Simulation summary

Formula  Symmetry  Functional  Remark  Result
ZnHgCd4Se6  No. 156  PBEsol  -  elastic stiffness coefficient c44 13.38 GPa; ν_VRH 0.365; longitudinal sound velocity vl (polycrystalline) 3.498 km s⁻¹; polycrystalline transverse sound velocity 1.612 km s⁻¹; Debye temperature (elastic) 179.6 K
Fe8B3C  No. 89  r2SCAN  doubtful  elastic stiffness coefficient c44 121.6 GPa; ν_VRH 0.271; longitudinal sound velocity vl (polycrystalline) 7.471 km s⁻¹; polycrystalline transverse sound velocity 4.186 km s⁻¹; Debye temperature (elastic) 665.6 K
Ca3EuSn8  P-3m1  PET-OMat-S (machine-learned potential)  -  elastic stiffness coefficient c44 23.40 GPa; maximum zone-centre phonon frequency ω_max of the modelled cell 164.1 cm⁻¹; E_mix (ref. CaSn2 and EuSn2, both P-3m1) 4.758 meV per atom; ν_VRH 0.319; longitudinal sound velocity vl (polycrystalline) 3.159 km s⁻¹; polycrystalline transverse sound velocity 1.627 km s⁻¹
ZrLaSi3  No. 194  PET-OMAD-S (machine-learned potential)  -  elastic stiffness coefficient c44 46.86 GPa; ν_VRH 0.272; longitudinal sound velocity vl (polycrystalline) 5.750 km s⁻¹; polycrystalline transverse sound velocity 3.219 km s⁻¹; Debye temperature (elastic) 390.9 K
HfY2P3  No. 139  MACE-MPA-0 (machine-learned potential)  -  elastic stiffness coefficient c44 55.32 GPa; ν_VRH 0.221; longitudinal sound velocity vl (polycrystalline) 5.862 km s⁻¹; polycrystalline transverse sound velocity 3.507 km s⁻¹; Debye temperature (elastic) 419.3 K
PbBaCl4  No. 123  SevenNet-0 (machine-learned potential)  -  elastic stiffness coefficient c44 5.37 GPa; ν_VRH 0.370; longitudinal sound velocity vl (polycrystalline) 3.165 km s⁻¹; polycrystalline transverse sound velocity 1.440 km s⁻¹; Debye temperature (elastic) 152.4 K
AgRbSe  No. 129  PET-OMat-S (machine-learned potential)  -  elastic stiffness coefficient c44 11.38 GPa; ν_VRH 0.279; longitudinal sound velocity vl (polycrystalline) 2.751 km s⁻¹; polycrystalline transverse sound velocity 1.522 km s⁻¹; Debye temperature (elastic) 164.2 K
Mg5InGa  P4/mmm  PBEsol  -  elastic stiffness coefficient c44 25.25 GPa; ν_VRH 0.269; longitudinal sound velocity vl (polycrystalline) 4.711 km s⁻¹; polycrystalline transverse sound velocity 2.648 km s⁻¹; Debye temperature (elastic) 311.6 K
RhMgCsCl6  No. 149  PET-OMAD-S (machine-learned potential)  -  elastic stiffness coefficient c44 7.49 GPa; ν_VRH 0.301; longitudinal sound velocity vl (polycrystalline) 3.296 km s⁻¹; polycrystalline transverse sound velocity 1.758 km s⁻¹; Debye temperature (elastic) 190.2 K
GaCdAsTe  No. 160  MACE-MPA-0 (machine-learned potential)  -  elastic stiffness coefficient c44 17.19 GPa; ν_VRH 0.311; longitudinal sound velocity vl (polycrystalline) 3.583 km s⁻¹; polycrystalline transverse sound velocity 1.875 km s⁻¹; Debye temperature (elastic) 201.1 K
Hg2Zn3S3Se2  R3m  Stillinger-Weber (force field)  -  elastic stiffness coefficient c44 22.10 GPa; ν_VRH 0.347; longitudinal sound velocity vl (polycrystalline) 4.201 km s⁻¹; polycrystalline transverse sound velocity 2.034 km s⁻¹; Debye temperature (elastic) 239.8 K
ordered Cs0.5K0.5AlPb  No. 99  r2SCAN  -  elastic stiffness coefficient c44 4.89 GPa; ν_VRH 0.254; longitudinal sound velocity vl (polycrystalline) 2.277 km s⁻¹; polycrystalline transverse sound velocity 1.309 km s⁻¹; Debye temperature (elastic) 132.4 K